Calculated properties

At the DFT (PBEsol) level, PdP2O6 (space group Pmna) (-1.5% uniaxial strain along [100]) shows a lowest optical phonon at the zone centre (negative if imaginary) of 36.46 cm⁻¹.